With DFT-PBEsol, we obtain for a neutral missing Te atom (V_{Te}) (site 7 of 7) in Mg2CdHg4Te7 in Cm, no. 8 (42-atom cell, chemical potentials of the pure elements) a formation enthalpy of 3.0 eV.

Calculations on a neutral Zr vacancy (4-fold site) in Zr6SnBi2 in P31m (27-atom cell, from the pure elements) with DFT-r2SCAN yield a formation enthalpy of 0.9 eV.